Computed values

## the reaction AlCpI* → AlI* + (Cp)* on Al/Co-terminated CoAl(110)
rev-vdW-DF2 results
remark: the program warned about an electronic state
length of the breaking Al-C bond in the transition state: 3.14 Å
ν_imag of the transition state (magnitude, slab frozen): 108 cm-1
Bader charge on the adsorbate in the transition state (net): -0.21 e
zero-point vibrational energy correction to the forward reaction barrier: -0.02 eV

## *Al(CH3CH(CH2)CH3)(acac) → *Al(acac) + *CH3CH(CH2)CH3 over Al3Sc(111) (Al/Sc termination, acac = acetylacetonate), acac: acetylacetonate
rev-vdW-DF2 results
length of the breaking Al-C bond in the transition state: 2.48 Å
ν_imag of the transition state (magnitude, slab frozen): 108 cm-1
Bader charge on the adsorbate in the transition state (net): -0.92 e
zero-point vibrational energy correction to the forward reaction barrier: -0.01 eV

## the reaction Al(CH3)Cl2* → AlCl2* + CH3* on Al-terminated Al3Ti(110)
rev-vdW-DF2 results
length of the breaking Al-C bond in the transition state: 2.65 Å
ν_imag of the transition state (magnitude, slab frozen): 67 cm-1
Bader charge on the adsorbate in the transition state (net): -1.33 e
zero-point vibrational energy correction to the forward reaction barrier: -0.01 eV

## surface reaction Al(CH3)2ClF_ads → Al(CH3)ClF_ads + CH3_ads at the Al/Ir-terminated (110) surface of IrAl
rev-vdW-DF2 results
remark: the saddle has no imaginary mode on a rigid slab; the barrier may be too low, as DFT didn't follow the whole path
length of the breaking Al-C bond in the transition state: 2.69 Å
Bader charge on the adsorbate in the transition state (net): 0.11 e
zero-point vibrational energy correction to the forward reaction barrier: -0.02 eV

## reaction Al(CH3)3* → Al(CH3)2* + CH3* on Al-terminated RuAl(100) precovered with 2.8 CH3 per nm², 1.07 nm² cell
rev-vdW-DF2 results
length of the breaking Al-C bond in the transition state: 3.79 Å
ν_imag of the transition state (magnitude, slab frozen): 187 cm-1
Bader charge on the adsorbate in the transition state (net): -0.37 e
zero-point vibrational energy correction to the forward reaction barrier: -0.05 eV

## reaction AlCpI2* → AlI2* + (Cp)* on Al-terminated Al3Ta(110)
rev-vdW-DF2 results
length of the breaking Al-C bond in the transition state: 2.34 Å
ν_imag of the transition state (magnitude, slab frozen): 27 cm-1
Bader charge on the adsorbate in the transition state (net): -1.06 e
zero-point vibrational energy correction to the forward reaction barrier: -0.04 eV

## Al(CH3)2I dissociation into Al(CH3)I and CH3 on the Al-terminated (110) surface of γ-TiAl
rev-vdW-DF2 results
remark: a reactant or product has no intact minimum
length of the breaking Al-C bond in the transition state: 2.51 Å
ν_imag of the transition state (magnitude, slab frozen): 80 cm-1
Bader charge on the adsorbate in the transition state (net): -1.13 e

## Al(Me-amd)(CH3)* → Al(Me-amd)* + CH3* on the Al/Ni-terminated NiAl(110) surface, Me-amd: N,N'-dimethylacetamidinate
rev-vdW-DF2 results
length of the breaking Al-C bond in the transition state: 3.12 Å
ν_imag of the transition state (magnitude, slab frozen): 28 cm-1
Bader charge on the adsorbate in the transition state (net): 0.23 e
zero-point vibrational energy correction to the forward reaction barrier: -0.04 eV

## reaction Al(CH3CH(CH2)CH3)3* → Al(CH3CH(CH2)CH3)2* + CH3CH(CH2)CH3* on Al-terminated θ-CuAl2(001) precovered with 1.6 dmap per nm², 1.83 nm² cell, dmap: 1-dimethylamino-2-propoxide
rev-vdW-DF2 results
remark: the surface itself rearranges; the layer rearranges into a higher form than its reference, and a lower one may exist
length of the breaking Al-C bond in the transition state: 2.41 Å
ν_imag of the transition state (magnitude, slab frozen): 63 cm-1

## surface reaction AlH(CH2CHCH2)_ads → AlH_ads + CH2CHCH2_ads at the Al/Rh-terminated (110) surface of RhAl
rev-vdW-DF2 results
length of the breaking Al-C bond in the transition state: 3.06 Å
ν_imag of the transition state (magnitude, slab frozen): 81 cm-1
Bader charge on the adsorbate in the transition state (net): 0.04 e
zero-point vibrational energy correction to the forward reaction barrier: -0.06 eV